Computed values

formula	symmetry	system	theory	remark	CBM depth below vacuum [eV]
Mg2Pb3S3Se2	R3m	(11-20) surface, 8.1 Å film	PBEsol	doubtful: the cells may differ in a second way, such as a distortion that only some of them made, so their differences needn't come from the stated change	3.40
Al₃AsSb₂	P6₃mc	(101̄0) surface plane, 3.7 Å thick	LDA	-	3.83
CsBr3	R-3m	(11-20) surface, 9.6 Å film	r²SCAN+D3(BJ)-ATM+SOC	-	4.29
LiCN₄H₂O	P1̄	ultrathin sheet, 2-layer-thick film	HSE06+D3	-	0.89
ordered InSe₀.₇₅S₀.₂₅	-	As dopant on a Se site (As_Se) (site 3 of 3) in a sheet, on 1 of 12 sublattice sites	r2SCAN	doubtful	5.54
InGa₄P₄As	R3m	(112̄0) surface plane, 5.9 Å thick	r2SCAN	-	4.80
TiSn₃S₈	P2/m	ultrathin sheet, 1L	r2SCAN	-	5.94
K₆AsBi	P6̄m2	(112̄0) surface plane, 11.9 Å thick	HISS	-	2.13
TiSe₂	Fd3̄m	(001) surface plane, 5.0 Å thick	HISS	-	4.76
Cd₃Se₂Te	Imm2	(100) surface plane, 13.2 Å thick	HLE17	-	5.08
BaZnO₂	Pna2₁	(100) surface plane, 15.8 Å thick	r²SCAN+D3(BJ)	-	0.52
CeH2P2O6	P-3m1	sheet, 2 layers	HISS	-	4.43
HfZrS₂Se₂	Pm	ultrathin sheet, 2-layer-thick film	vdW-DF3-opt2	-	5.32
LiLa2O3H	Immm	(010) surface, 5.6 Å film	BLYP+D3	-	1.46
MgHf₂O₅	Cmcm	(001) surface plane, 10.4 Å thick	optB88-vdW	-	1.69
wurtsalt ZnZrN₂	-	(112̄0) surface plane, 6.5 Å thick	HISS	-	1.53
AlBN₂	R3m	(112̄0) surface plane, 7.1 Å thick	SCAN+rVV10	-	2.53
RbNa₂H₃	Immm	(010) surface plane, 9.5 Å thick	r2SCAN	-	0.48
CsScS2	P63/mmc	(11-20) surface, 9.6 Å film	HSE06	-	1.58
Mg₂HgZn₂Se₅	I4̄m2	(100) surface plane, 8.3 Å thick	SOGGA	-	4.11
PbSn₂SSe₂	I4/mmm	(110) surface plane, 11.8 Å thick	r2SCAN	-	3.34
Zr3TiS4Se4	-	sheet	r2SCAN	doubtful	5.38
Mg₂RuH₆	Fm3̄m	(111) surface plane, 7.6 Å thick	HSE06	-	1.67
LaPdP	P6₃/mmc	(112̄0) surface plane, 6.3 Å thick	HSE06	-	3.23
K₂Ag₂GeSe₄	Fddd	(001) surface plane, 10.7 Å thick	r2SCAN	-	3.06
BeHgS2	Pna21	(100) surface, 9.6 Å film	r2SCAN	-	4.15
CaMgTaN₃	P2₁/m	(001) surface plane, 7.7 Å thick	HSE06	-	2.97
WSTe	Pm	ultrathin sheet, 1L	rVV10	-	3.89
CdSbO₂Cl	P2₁/m	(010) surface plane, 12.0 Å thick	vdW-DF3-opt1	-	3.79
CsRbZn₂P₂	P3̄m1	(112̄0) surface plane, 10.2 Å thick	r2SCAN	-	1.88
MgTe₂	Pnnm	(010) surface plane, 10.6 Å thick	r2SCAN	-	4.01
InGa₃AlP₅	Cm	(010) surface plane, 3.9 Å thick	HSE12	-	3.37